Calculated properties

With PET-OMat-S (machine-learned potential), we obtain for a 2D sheet of V3CrO4Br4 an energy of mixing from VOBr and CrOBr as such sheets of -1.849 meV/atom.